Calculated properties

monoclinic Ba$_3$Rh$_2$Hg$_2$ (space group C2/m)
functional: r²SCAN
electric field gradient V$_{zz}$ at Hg: -32.8 ×10²¹ V/m²
asymmetry parameter η of the Hg EFG tensor: 0.49
absolute value of the nuclear quadrupole coupling constant of mercury: 307 MHz
maximum mercury nuclear quadrupole resonance (NQR) frequency: 159 MHz